Computed values

scalar-relativistic r²SCAN predicts that an isolated neutral F–Nb atom pair (b = 0 trajectory on the lowest electronic state found, as a function of relative translational energy) (remark: not checked against measurements) has a minimum approach distance at an energy of 1 eV of 1.393 Å, a minimum approach distance at an energy of 3 eV of 1.348 Å, a minimum approach distance at an energy of 10 eV of 1.239 Å, a minimum approach distance at an energy of 30 eV of 1.074 Å, a minimum approach distance at an energy of 100 eV of 0.853 Å and a minimum approach distance at an energy of 300 eV of 0.659 Å.

DFT-PBEsol predicts that wurtzite AlN doped with La (16.7% of all cation sites), with the dopants filling adjacent c-planes in sequence (σ = 0, Al₄₀La₈N₄₈ supercell, monodomain) (remark: not checked against measurements) has a piezoelectric coefficient e33 of 1.51 C m⁻², a piezoelectric coefficient e31 of -0.50 C m⁻², a piezoelectric coefficient e15 of -0.70 C m⁻² and an effective piezoelectric stress coefficient e31,f of a clamped film of -1.09 C m⁻².

LAK on r²SCAN geometries gives an O atom (bonded to 4 In; 2.87 Å from the defect) at interstitial H (charge -1; as a hydroxyl; nearest metals Zn at 2.4 Å, In at 2.6 Å, In at 2.7 Å, In at 2.7 Å and In at 2.8 Å) in amorphous In-Ga-Zn oxide (In:Ga:Zn = 5:1:3) (remark: such values missed their lab check; a learned potential made the glass; it may ionize in a larger cell; metals trap two of the electrons, and in HSE06 such forms are almost never as stable as charge +1) a ¹⁷O quadrupole coupling C_Q (eQV_zz/h) of -2.63 MHz.

DFT-HSE06 predicts that Cr at the Hf position in m-hafnium(IV) oxide (charge -1, spin 3/2, about C1 symmetry, nucleus: Hf with 7 O at 2.04 to 2.27 Å, 3.29 Å from the atom with the most spin) (remark: hardly checked against measurements for such a metal; the isotropic part lacks core polarization) has a principal component of A(¹⁷⁷Hf) with the smallest absolute value of 3.54 MHz, an intermediate-magnitude principal value of the ¹⁷⁷Hf hyperfine tensor of 3.83 MHz and a ¹⁷⁷Hf A-tensor eigenvalue of largest magnitude of 4.32 MHz.